{"compound": "Ca₂AlGeP", "space_group": "P1̄, triclinic", "system": "Si_Al, sublattice concentration 1/6", "method": "r²SCAN+SOC", "remark": "doubtful: it includes the strain energy of another functional's geometry", "energy of substitution [eV]": 1.02}
{"compound": "Sr-Ag-Zn compound Sr₃Ag₃Zn₈", "space_group": "C2/m, monoclinic", "system": "Al_Zn (5-fold site), sublattice concentration 1/16", "method": "PBEsol", "energy of substitution [eV]": -0.08}
{"compound": "Ba-Co-Ga compound BaCoGa₄", "space_group": "Pmma, orthorhombic", "system": "Au_Co, sublattice concentration 1/4", "method": "MACE-MPA-0 (machine-learned potential)", "energy of substitution [eV]": 0.16}
{"compound": "osmium boride Os₂B₃", "space_group": "P6₃/mmc, hexagonal", "system": "Ag_Os, sublattice concentration 1/16", "method": "PET-MAD-S 1.6 (machine-learned potential)", "energy of substitution [eV]": 4.25}
{"compound": "titanium aluminum carbide Ti₃AlC", "space_group": "R3̄m, rhombohedral", "system": "Br_C, sublattice concentration 1/7", "method": "r2SCAN", "energy of substitution [eV]": 5.11}
{"compound": "C", "space_group": "R-3m", "system": "P substituting for C (site 1 of 2), 1 in 64", "method": "r²SCAN+rVV10", "energy of substitution [eV]": 3.43}
{"compound": "FePdNi6", "space_group": "P-6m2", "system": "Co substituting for Ni (site 1 of 2), 1 in 18", "method": "r2SCAN", "energy of substitution [eV]": -0.09}
{"compound": "magnesium molybdenum sulfide MgMo₃S₄", "space_group": "P1̄, triclinic", "system": "Ca_Mg, sublattice concentration 1/4", "method": "r²SCAN-L", "remark": "doubtful: it includes the strain energy of another functional's geometry", "energy of substitution [eV]": -1.31}